r²SCAN+rVV10 run on antifluorite Rb2O (Fm-3m) finished: shear elastic modulus = 12 GPa, Young's modulus (Y) = 31 GPa
r²SCAN+rVV10 run on Cu₂HgSnTe₂Se₂ (C2) finished: shear elastic modulus = 20 GPa, Young's modulus (Y) = 55 GPa
r2SCAN run on LiGaTeS (I2₁2₁2₁) finished: shear elastic modulus = 20 GPa, Young's modulus (Y) = 50 GPa
r2SCAN run on NaCl-type promethium nitride finished: shear elastic modulus = 108.3 GPa, Young's modulus (Y) = 263 GPa
r²SCAN+rVV10 run on indium telluride (In₃Te) (Imma) finished: shear elastic modulus = 9 GPa, Young's modulus (Y) = 24 GPa
r2SCAN run on calcium magnesium oxide (CaMg₅O₆) (C2/m) finished: shear elastic modulus = 115 GPa, Young's modulus (Y) = 276 GPa
r²SCAN+rVV10 run on Mn-Co compound MnCo (Pm3̄m) finished: shear elastic modulus = 124 GPa, Young's modulus (Y) = 311 GPa
r2SCAN run on Nd5AsS5 (C2/m) finished: shear elastic modulus = 41 GPa, Young's modulus (Y) = 104 GPa